Calculated properties

When Mg₃YZn₄ in P4/mmm, no. 123 is calculated with MS2, the density of states N(E) averaged over approximately EF ± 0.2 eV is 0.424 states/eV per atom.